compound	case	theory	remark	result
bare W(110)	tetraisopropoxohafnium adsorbed on a full inhibitor layer of aniline (bound by aniline → C6H6N* + ½ H2; 2.0 per nm²), less one molecule per cell,, 1.48 nm² cell	transition-state theory on rev-vdW-DF2//r²SCAN+rVV10	not checked against measurements; with estimated vibrations	k_B T² d ln k_des/dT for molecular desorption at 250 °C 2.82 eV; decadic logarithm of the molecular desorption rate constant in s⁻¹ at 150 °C -11.0; decadic logarithm of the molecular desorption rate constant in s⁻¹ at 250 °C -4.5; decadic logarithm of the molecular desorption rate constant in s⁻¹ at 350 °C -0.2
pristine Mo(110)	MoO2Cl2 adsorbed on a full inhibitor layer of butylamine (bound by BuNH2 → C4H10N* + ½ H2; 5.9 per nm²), less one molecule per cell,, 1.54 nm² of surface per supercell	transition-state theory on optB88-vdW//r²SCAN+rVV10	not checked against measurements; it binds more strongly between the inhibitors; the adsorbed precursor is ionized, so this holds only at about one per cell; with estimated vibrations	k_B T² d ln k_des/dT for molecular desorption at 400 °C 0.88 eV; decadic logarithm of the molecular desorption rate constant in s⁻¹ at 250 °C 7.9; decadic logarithm of the molecular desorption rate constant in s⁻¹ at 400 °C 9.8; decadic logarithm of the molecular desorption rate constant in s⁻¹ at 550 °C 11.0
amorphous Si3N4 with 4.3 NH2 and 4.3 NH per nm²	dichlorodimethylsilane adsorbed, 1.16 nm² cell	transition-state theory on optB88-vdW//r²SCAN+rVV10	not checked against measurements; one patch of a glass that a learned potential made; the slab has a lower form	k_B T² d ln k_des/dT for molecular desorption at 250 °C 0.56 eV; decadic logarithm of the molecular desorption rate constant in s⁻¹ at 150 °C 10.7; decadic logarithm of the molecular desorption rate constant in s⁻¹ at 250 °C 11.9; decadic logarithm of the molecular desorption rate constant in s⁻¹ at 350 °C 12.8
a-Ta₂O₅ with a surface OH coverage of 4.7 per nm²	HfCl4 adsorbed on a full inhibitor layer of ethanol (bound by EtOH + OH* → C2H5O* + H2O; 4.7 per nm²), less one molecule per cell,, 1.27 nm² of surface per supercell	transition-state theory on HSE06-D3(BJ)//r²SCAN+rVV10	not checked against measurements; one patch of a glass that a learned potential made; the slab has a lower form; with estimated vibrations	k_B T² d ln k_des/dT for molecular desorption at 250 °C 1.41 eV; decadic logarithm of the molecular desorption rate constant in s⁻¹ at 150 °C 0.6; decadic logarithm of the molecular desorption rate constant in s⁻¹ at 250 °C 3.9; decadic logarithm of the molecular desorption rate constant in s⁻¹ at 350 °C 6.0
pristine Ru(0001)	(cyclopentadienyl)tris(dimethylamido)hafnium adsorbed on a full inhibitor layer of 3-hexyne (bound by hexyne → C6H9* + ½ H2; 3.2 per nm²), less one molecule per cell,, 1.57 nm² of surface per supercell	transition-state theory on r²SCAN+rVV10	not checked against measurements; with estimated vibrations	k_B T² d ln k_des/dT for molecular desorption at 250 °C 0.65 eV; log10(ν_des / s⁻¹) for desorption of the intact molecule at 250 °C 19.1; decadic logarithm of the molecular desorption rate constant in s⁻¹ at 150 °C 11.3; decadic logarithm of the molecular desorption rate constant in s⁻¹ at 250 °C 12.8
methylated amorphous SiO2 (a model of SiOCH), with 2.8 Si-CH3 and 1.4 OH per nm²	bis(ethylcyclopentadienyl)ruthenium adsorbed, 1.45 nm² cell	transition-state theory on ωB97M-V//r²SCAN+rVV10	not checked against measurements; one patch of a glass that a learned potential made; the slab may have a lower form	k_B T² d ln k_des/dT for molecular desorption at 250 °C 0.79 eV; decadic logarithm of the molecular desorption rate constant in s⁻¹ at 150 °C 7.8; decadic logarithm of the molecular desorption rate constant in s⁻¹ at 250 °C 9.6; decadic logarithm of the molecular desorption rate constant in s⁻¹ at 350 °C 10.8; decadic logarithm of the molecular desorption rate constant in s⁻¹ at 450 °C 11.7
a-Al₂O₃ with a surface OH coverage of 7.2 per nm²	MoO2Cl2 adsorbed on a full inhibitor layer of CF3C2H4SH (bound by CF3C2H4SH + OH* → C3H4SF3* + H2O; 2.7 per nm²), less one molecule per cell,, 1.11 nm² of surface per supercell	transition-state theory on optB88-vdW//r²SCAN+rVV10	not checked against measurements; one patch of a glass that a learned potential made; the slab has a lower form; with estimated vibrations	k_B T² d ln k_des/dT for molecular desorption at 400 °C 1.25 eV; decadic logarithm of the molecular desorption rate constant in s⁻¹ at 250 °C 5.2; decadic logarithm of the molecular desorption rate constant in s⁻¹ at 400 °C 7.9; decadic logarithm of the molecular desorption rate constant in s⁻¹ at 550 °C 9.6
bare TiN(100)	1-hexyne adsorbed, 1.16 nm² cell	transition-state theory on rev-vdW-DF2//r²SCAN+rVV10	not checked against measurements	k_B T² d ln k_des/dT for molecular desorption at 250 °C 0.76 eV; decadic logarithm of the molecular desorption rate constant in s⁻¹ at 150 °C 9.9; decadic logarithm of the molecular desorption rate constant in s⁻¹ at 250 °C 11.7; decadic logarithm of the molecular desorption rate constant in s⁻¹ at 350 °C 12.8
pristine Cu(111)	HfCl4 adsorbed on a full inhibitor layer of ethanethiol (bound by EtSH → C2H5S* + ½ H2; 6.1 per nm²), less one molecule per cell,, 1.48 nm² of surface per supercell	transition-state theory on r²SCAN+rVV10	not checked against measurements; the inhibitors move aside, over an unknown barrier; with estimated vibrations	k_B T² d ln k_des/dT for molecular desorption at 250 °C 1.14 eV; log10(ν_des / s⁻¹) for desorption of the intact molecule at 250 °C 16.8; decadic logarithm of the molecular desorption rate constant in s⁻¹ at 150 °C 3.3; decadic logarithm of the molecular desorption rate constant in s⁻¹ at 250 °C 5.9; decadic logarithm of the molecular desorption rate constant in s⁻¹ at 350 °C 7.6
hydroxylated monoclinic ZrO2(-111), with 4.5 bridging OH per nm²	bis(ethylbenzene)molybdenum adsorbed, 1.33 nm² cell	transition-state theory on r²SCAN+rVV10	not checked against measurements	k_B T² d ln k_des/dT for molecular desorption at 250 °C 1.08 eV; log10(ν_des / s⁻¹) for desorption of the intact molecule at 250 °C 18.6; decadic logarithm of the molecular desorption rate constant in s⁻¹ at 150 °C 5.7; decadic logarithm of the molecular desorption rate constant in s⁻¹ at 250 °C 8.2; decadic logarithm of the molecular desorption rate constant in s⁻¹ at 350 °C 9.8; decadic logarithm of the molecular desorption rate constant in s⁻¹ at 450 °C 11.0
amorphous WO₃ with 4.1 OH/nm² (model of the native oxide on W)	HfCl4 adsorbed on a full inhibitor layer of acetic acid (bound by AcOH + OH* → C2H3O2* + H2O; 3.4 per nm²), less one molecule per cell,, 1.46 nm² of surface per supercell	transition-state theory on r²SCAN+rVV10	not checked against measurements; a structure isn't fully relaxed; one patch of a glass that a learned potential made; with estimated vibrations	k_B T² d ln k_des/dT for molecular desorption at 250 °C 1.43 eV; log10(ν_des / s⁻¹) for desorption of the intact molecule at 250 °C 17.1; decadic logarithm of the molecular desorption rate constant in s⁻¹ at 150 °C -0.1; decadic logarithm of the molecular desorption rate constant in s⁻¹ at 250 °C 3.2; decadic logarithm of the molecular desorption rate constant in s⁻¹ at 350 °C 5.4
a-HfO₂ with a surface OH coverage of 6.7 per nm²	tetrakis(ethylmethylamido)hafnium adsorbed on a full inhibitor layer of bis(dimethylamino)dimethylsilane (bound by SiMe2(NMe2)2 + H* → SiC4H12N* + C2H7N; 1.7 per nm²), 1.19 nm² of surface per supercell	transition-state theory on optB88-vdW//r²SCAN+rVV10	not checked against measurements; one patch of a glass that a learned potential made; with estimated vibrations	k_B T² d ln k_des/dT for molecular desorption at 250 °C 1.21 eV; decadic logarithm of the molecular desorption rate constant in s⁻¹ at 150 °C 6.0; decadic logarithm of the molecular desorption rate constant in s⁻¹ at 250 °C 8.8; decadic logarithm of the molecular desorption rate constant in s⁻¹ at 350 °C 10.6